With transition-state theory on HSE06-D3(BJ)//r2SCAN+rVV10, we obtain for the reaction O-[C6H12BO2]* + Hf(NMe2)4 → O-Hf(NMe2)3* + [C6H12BO2]NMe2 (Hf(NMe2)4 = tetrakis(dimethylamido)hafnium) at a full inhibitor layer of pinacolborane (bound by HBpin + H* → BC6H12O2* + H2; 3.3 per nm²), less one molecule per cell, on a-HfO$_{2}$ with a surface OH coverage of 6.7 per nm² (1.19 nm² cell, gas at 10 Pa) (remark: not checked against measurements; from a constrained structure, not a true saddle; one patch of a glass that a learned potential made; the true top may be higher; with estimated vibrations) a base-10 logarithm of the per-site net rate in s⁻¹ at 150 °C, assuming no competing reactions of -15.9, a base-10 logarithm of the per-site net rate in s⁻¹ at 250 °C, assuming no competing reactions of -14.4 and a base-10 logarithm of the per-site net rate in s⁻¹ at 350 °C, assuming no competing reactions of -13.3. With transition-state theory on ωB97M-V//r2SCAN+rVV10, we obtain for the reaction O-H* + CoCp(CO)2 → O-Co(CO)2* + CpH (CoCp(CO)2 = dicarbonyl(cyclopentadienyl)cobalt) at a full inhibitor layer of acetic acid (bound by AcOH + OH* → C2H3O2* + H2O; 3.4 per nm²) on a-SiO$_{2}$ with a surface OH coverage of 4.1 per nm² (1.45 nm² cell, gas at 10 Pa) (remark: not checked against measurements; from a constrained structure, not a true saddle; one patch of a glass that a learned potential made; the slab has a lower form; with estimated vibrations) a base-10 logarithm of the per-site net rate in s⁻¹ at 150 °C, assuming no competing reactions of -29.3, a base-10 logarithm of the per-site net rate in s⁻¹ at 250 °C, assuming no competing reactions of -23.8 and a base-10 logarithm of the per-site net rate in s⁻¹ at 350 °C, assuming no competing reactions of -20.0. Calculations on the reaction MoO2Cl2 → MoOCl2* + O* at a full inhibitor layer of aniline (bound by aniline → C6H6N* + ½ H2; 2.7 per nm²) on clean W(110) surface (1.48 nm² cell, gas at 10 Pa) with transition-state theory on optB88-vdW//r2SCAN+rVV10 (remark: not checked against measurements; a higher saddle may lie on the way; from a constrained structure, not a true saddle; other bonds change too; the product can fall back, so it assumes a further step that takes 1 s; with estimated vibrations) yield a base-10 logarithm of the per-site net rate in s⁻¹ at 250 °C, assuming no competing reactions of 1.9, a base-10 logarithm of the per-site net rate in s⁻¹ at 400 °C, assuming no competing reactions of 1.5 and a base-10 logarithm of the per-site net rate in s⁻¹ at 550 °C, assuming no competing reactions of 1.1. With transition-state theory on rev-vdW-DF2//r2SCAN+rVV10, we obtain for the reaction [C2H3O2]* + Mo(CO)6 → [C2H3O2]Mo(CO)5* + CO at a full inhibitor layer of acetic acid (bound by AcOH → C2H3O2* + ½ H2; 5.6 per nm²) on clean (100) surface of TiN (1.78 nm² cell, gas at 10 Pa) (remark: not checked against measurements; other bonds change too; with estimated vibrations) a base-10 logarithm of the per-site net rate in s⁻¹ at 150 °C, assuming no competing reactions of -26.3, a base-10 logarithm of the per-site net rate in s⁻¹ at 250 °C, assuming no competing reactions of -21.7 and a base-10 logarithm of the per-site net rate in s⁻¹ at 350 °C, assuming no competing reactions of -18.5.